At the HSE06-D3(BJ)//r2SCAN+rVV10 level, the etch step *ZnF + HF(g) → *ZnF-F + H (on 1 O), where F is shared with Zn and Zn (HF splitting its H-F bond) on fluorinated wurtzite ZnO(10$\bar{1}$0) with 11.9 F per nm² (initial-state d(Zn–O) = 1.88, 1.93, 1.99 Å, d(Zn–F) = 2.05 Å, 1.34 nm² surface cell) (remark: not checked against measurements; a higher saddle may lie on the way; the saddle covers only a later part of the step; the saddle covers only part of the step; the surface is metastable, as it has a lower form) shows a back-reaction barrier of 0.14 eV.
According to hybrid DFT (HSE06), In on Ge's site next to a vacancy of Ge in diamond-cubic Ge in Fd-3m (at the measured lattice, charge 0, spin 1/2, about C2h symmetry, nucleus: Ge with 4 Ge at 2.45 to 2.46 Å, 6.34 Å from the atom with the most spin, mean of 2 alike) (remark: probably depends on the cell's size; sensitive to the k-mesh) has a spin-up minus spin-down electron count in the atom's Voronoi cell of 0.007 electrons, a PAW-sphere s spin population of the atom of 0.002 electrons and a N$_{p}$↑ − N$_{p}$↓ in the atom's PAW sphere of 0.002 electrons.
According to HISS, the C-H pair ($\mathrm{C_{O}}$–$\mathrm{H_{i}}$) in monoclinic gallium oxide (O site surrounded by 3 Ga atoms averaging 1.91 Å away, m$_{tot}$(q = +1) = 0 μB, m$_{tot}$(q = 0) = 1 μB, q = +1 not in its ground-state configuration) (remark: a lower electronic state was found; one charge is never the lowest (negative U); one vibration describes it poorly; from an extrapolated curve; such values missed their lab check) has a S$_{HR}$ in charge state 0, from the geometry of charge state +1 of 68.
According to RPBE//rev-vdW-DF2, Ni(acac)2 adsorbed on Ni/Si-terminated NiSi(111) precovered with 3.9 CH3 per nm² (1.54 nm² cell, acac: acetylacetonate) (remark: the same calculation in rev-vdW-DF2 missed its lab check on clean surfaces) has an energy of adsorption (negative = exothermic) of 1.38 eV and a ΔΔE_ads vs. clean surface (positive = weaker binding) of 1.39 eV.
According to r2SCAN molecular dynamics, the recoil ejection of GeCl from the surface of Si0.5Ge0.5(100)-(2×1), with one H on each dimer atom, then modified (H replaced by Cl: 6.5 per nm²) (kick along the outward normal to the group GeCl as a whole, which has 3 Ge-Si bonds to the surface and whose Ge lies 2.09 Å below the highest atom, 1.22 nm² cell at 0 K, one trajectory after a recoil of 7.902 eV) has a pull-back force on GeCl at 14.89 fs of 3.08 eV/Å, a pull-back force on GeCl at 30.22 fs of 4.06 eV/Å, a pull-back force on GeCl at 47.61 fs of 2.86 eV/Å, a pull-back force on GeCl at 72.01 fs of 1.33 eV/Å, a pull-back force on GeCl at 95.86 fs of 1.16 eV/Å and a pull-back force on GeCl at 127.66 fs of 0.92 eV/Å.
At the DFT (r2SCAN) level, $\mathrm{Sn_{i}}$ migration in α-quartz germanium dioxide (path: the lowest for long-range travel along one line, charge +4) (remark: depends on the cell's size; a rival form or path lies close; not checked against measurements) shows a migration volume (positive if pressure raises the barrier) of 4.0 Å3, a dE_m/dε for in-plane biaxial strain, (001) plane (ε > 0 in tension) of -13 meV/%, a lowest (signed) strain coefficient of the migration energy among orientations, under uniaxial tension along [100] of -36 meV/% and a maximum strain derivative of the migration barrier over orientations, uniaxial stress along [100] (tensile strain positive) of 12 meV/%.
At the DD-PBE0 on HSE06 geometries level, Fe at the Al position in aluminum nitride (AlN) (charge 0, spin 5/2, about C3v symmetry, nucleus: N with 3 Al at 1.88 Å and 1 Fe at 1.97 Å, 1.97 Å from the atom with the most spin) shows an a$_{iso}$(¹⁴N) of 4.08 MHz, a ¹⁴N anisotropic hyperfine constant b (A∥ = a + 2b) of 0.92 MHz, an e²Qq/h (¹⁴N) of 0.28 MHz and a spin-up minus spin-down electron count in the atom's Voronoi cell of 0.172 electrons.
According to optB88-vdW//rev-vdW-DF2, CH2 adsorbed on Si-terminated PtSi(011) (axes b < a < c) precovered with 3.8 CH3 per nm² (surface cell area 1.58 nm²) (remark: the same calculation in rev-vdW-DF2 missed its lab check on clean surfaces) has a formation energy (reference species: CH$_{4}$(g), H$_{2}$(g)) of 0.91 eV.